| Formula | Method | Result |
|---|---|---|
| intralayer Cr interstitial in free-standing monolayer 2H-WSe<sub>2</sub> | r2SCAN+rVV10 | lowest-energy charge state for a mid-gap Fermi level 0.00 e |
| an adatom of Na on free-standing monolayer 2H-MoS2 | dielectric-dependent range-separated hybrid r2SCAN | lowest-energy charge state for a mid-gap Fermi level 1 e; most positive stable charge state 1 e; minimum stable defect charge q<sub>min</sub> 0.00 e |